First-principles data

At the PET-OMAD-S (machine-learned potential) level, Ni2Cu3 [C2/m] (-3% isotropic strain within the (001) plane) shows an energy relative to the unstrained structure of 16.16 meV per atom and a mean in-plane stress σ∥ (positive = tensile) of -8.580 GPa. At the MS2 level, rhombohedral elemental antimony (-1% [11-20] uniaxial strain) shows an energy relative to the unstrained structure of 0.476 meV per atom and a σ_uniaxial (tensile > 0) of -0.549 GPa. According to GGA-PBEsol, 4H-carborundum (-0.5% isotropic strain within the (0001) plane) has an energy relative to the unstrained structure of 1.002 meV per atom and a mean in-plane stress σ∥ (positive = tensile) of -3.053 GPa. At the PET-MAD-S 1.6 (machine-learned potential) level, ordered Sn0.0625Ge0.5625Si0.375 [P3m1] (-0.5% [0001] uniaxial strain) shows an energy relative to the unstrained structure of 0.164 meV per atom and a σ_uniaxial (tensile > 0) of -0.572 GPa. At the SevenNet-0 (machine-learned potential) level, CdZnSn2O6 [R3] (-1% isotropic strain within the (0001) plane) shows an energy relative to the unstrained structure of 2.232 meV per atom and a mean in-plane stress σ∥ (positive = tensile) of -2.827 GPa. At the MACE-MPA-0 (machine-learned potential) level, Sr3HfTiO7 [I4mm] (+1.5% [001] uniaxial strain) shows an energy relative to the unstrained structure of 1.969 meV per atom and a σ_uniaxial (tensile > 0) of 2.920 GPa. According to MACE-MPA-0+D3(BJ) (machine-learned potential), ordered AlSe0.75S0.25 [P3m1] ((0001) biaxial strain, ε∥ = +3%, ε⊥ = 0) has an energy relative to the unstrained structure of 14.61 meV per atom and a mean in-plane stress σ∥ (positive = tensile) of 2.897 GPa. At the MACE-MPA-0 (machine-learned potential) level, Hf2ZrNiSi4 [Pm] (uniaxial [010] strain of +2%, laterally clamped) shows an energy relative to the unstrained structure of 4.580 meV per atom and a σ_uniaxial (tensile > 0) of 4.412 GPa. At the DFT-LDA level, tetragonal zirconium(IV) oxide (+3% [110] uniaxial strain) shows an energy relative to the unstrained structure of 13.66 meV per atom and a σ_uniaxial (tensile > 0) of 13.44 GPa. According to r²SCAN, ordered Sn0.25Si0.25Ge0.5 [Pmm2] (-3% isotropic strain within the (010) plane) has an energy relative to the unstrained structure of 22.35 meV per atom and a mean in-plane stress σ∥ (positive = tensile) of -4.791 GPa. According to rigid-ion Morse (force field), Ba2ZrSnO6 [P4/mmm] (+0.5% [100] uniaxial strain) has an energy relative to the unstrained structure of 0.317 meV per atom and a σ_uniaxial (tensile > 0) of 1.392 GPa. According to GFN1-xTB (tight binding), Ti7C3N4 [I4mm] (+3% biaxial strain in the (001) plane) has an energy relative to the unstrained structure of 22.83 meV per atom and a mean in-plane stress σ∥ (positive = tensile) of 11.41 GPa. At the TPSS level, Ba2ZrTiO6 [Fm-3m] (+1% uniaxial strain along [001]) (remark: doubtful: it includes the strain energy of another functional's geometry) shows an energy relative to the unstrained structure of -1.093 meV per atom. According to vdW-DF-C09, hexagonal yttrium monoaluminate (+4.5% isotropic strain within the (11-20) plane) has an energy relative to the unstrained structure of 40.74 meV per atom and a mean in-plane stress σ∥ (positive = tensile) of 12.16 GPa. According to GGA-PBEsol, ordered ZnS0.5Te0.5 [P3m1] (-1.5% [1-100] uniaxial strain) has an energy relative to the unstrained structure of 1.519 meV per atom and a σ_uniaxial (tensile > 0) of -1.110 GPa. According to MACE-MPA-0 (machine-learned potential), K3TaNb2O9 [Cmmm] (+0.8% isotropic strain within the (001) plane) has an energy relative to the unstrained structure of 2.024 meV per atom and a mean in-plane stress σ∥ (positive = tensile) of 3.003 GPa.